Y2Sc2AlN5 [R3m, #160] by EV93 → electron effective mass m* 0.26 m_0
CaCuN [P4_2/mmc, #131] by DFT (r2SCAN) → electron effective mass m* 0.17 m_0
CsMg4As3 [P4/mmm] by vdW-DF3-opt1 → electron effective mass m* 0.34 m_0
SrBeSbH [P3m1, #156] by DFT (r2SCAN) → electron effective mass m* 0.48 m_0